DFT results

GaSc3O6 [R3], +1% biaxial strain in the (0001) plane
functional: r²SCAN
energy relative to the unstrained structure: 2.539 meV/atom
mean in-plane stress (negative in compression): 3.846 GPa

Ag1 Se1 Te2 [I4/mmm, No. 139]
functional: GGA-PBEsol
remark: doubtful
N(E) within ~0.2 eV of EF: 0.516 states/eV per atom

C2 N3 Ti5 [R-3m, No. 166], biaxial ε∥ = -2%, (0001) plane
functional: GGA-PBEsol
N(E) within ~0.2 eV of EF: 0.315 states/eV per atom
energy relative to the unstrained structure: 15.20 meV/atom
mean in-plane stress (negative in compression): -13.04 GPa

Ag1 Pt1 Ta3 W3 [Pmmm, No. 47], biaxial ε∥ = -2.25%, (001) plane
functional: r²SCAN
longest Pt bond length in the first coordination shell: 3.356 angstrom
out-of-plane strain normal to (001): 2.337 %

AlB3N4 [Imm2], at 2 GPa
functional: HSE06@PBE
calculated band gap: 3.62 eV

Re3C [Cmcm]
functional: LDA (VWN)
calculated band gap: 0.00 eV

Co2 Ga5 Ru3 [R-3m, No. 166], biaxial ε∥ = +1.5%, (0001) plane
functional: SevenNet-0 (machine-learned potential)
volume per atom: 13.5 Å³ per atom

Cu2 Hg1 Se4 Si1 [I-4, No. 82]
functional: PET-MAD-S 1.6 (machine-learned potential)
remark: without LO-TO splitting
highest phonon wavenumber at q = 0 (without LO–TO splitting): 364 cm^-1